Simulation summary

[DFT (LDA)] YB6 (Pm-3m), (111) surface, 9.3 Å film: specific surface energy = 1.67 J/m2
[DFT (r2SCAN)] (010) Ag2CuSn surface (P21/m, monoclinic), 7.0 Å film (remark: doubtful: it includes the strain energy of another functional's geometry): specific surface energy = 0.83 J/m2
[PBE+D3(BJ)] (100) BaCdPF surface (P4/nmm, tetragonal), 13.1 Å film (remark: doubtful: it includes the strain energy of another functional's geometry): specific surface energy = 0.87 J/m2
[DFT (PBEsol)] (010) monoclinic hafnium(IV) oxide surface, 5.2 Å film: specific surface energy = 2.69 J/m2
[PBE+D4] (010) Hg2SeTe surface (Pmc21, orthorhombic), 7.7 Å film (remark: doubtful: it includes the strain energy of another functional's geometry): specific surface energy = 0.23 J/m2
[DFT (PBEsol)] (110) CrFeCoZn surface (F-43m, cubic), 6.1 Å film: specific surface energy = 1.99 J/m2
[DFT (LDA)] (100) PtCu2 surface (P21/m, monoclinic), 8.9 Å film (remark: doubtful: it includes the strain energy of another functional's geometry): specific surface energy = 2.18 J/m2
[PET-OMat-S (machine-learned potential)] (010) Sb4S3Te3 surface (C2/m, monoclinic), 8.2 Å film: specific surface energy = 0.11 J/m2
[PET-OMAD-S (machine-learned potential)] (0001) Mg3Au surface (P63/mmc, hexagonal), 17.2 Å film: specific surface energy = 0.88 J/m2
[DFT (PBE)] (10-10) wurtzite magnesium telluride surface, 4.0 Å film: specific surface energy = 0.28 J/m2
[r2SCAN+D3(BJ)] (111) gold surface, 11.8 Å film (remark: doubtful: it includes the strain energy of another functional's geometry): specific surface energy = 1.21 J/m2 [expt.: Au (fcc, Fm-3m): mean surface energy = 1.4 J/m² (solid surface tension)]
[SCAN] (010) W3Ge2Si4 surface (C2/m, monoclinic), 4.6 Å film (remark: doubtful: it includes the strain energy of another functional's geometry): specific surface energy = 2.17 J/m2